First-principles data

| crystal | space group | theory | result |
|---|---|---|---|
| Ti5CoZn4 | P4/mmm | r²SCAN | elastic shear modulus 54.2 GPa; elastic modulus 142 GPa; Poisson's ratio σ 0.31; ρ 6.18 g/cc; K 121 GPa; universal elastic anisotropy (A_U) 4.7 |
| GaGd₂SbO₇ | Imma | r²SCAN | Sb–O nearest-neighbor distance 1.97 Å; Ga–O nearest-neighbor distance 1.99 Å; Gd–O nearest-neighbor distance 2.21 Å |